Simulation summary

According to LAK on r2SCAN geometries, a Zn atom (bonded to 4 O at 1.93 to 2.06 Å) in amorphous Ga-Zn-O with Ga:Zn = 1:2 (defect-free quenched configuration #4) (remark: such values missed their lab check; a learned potential made the glass; the sign means little, as η is near 1) has a nuclear quadrupole coupling constant C_Q of ⁶⁷Zn of -17.5 MHz.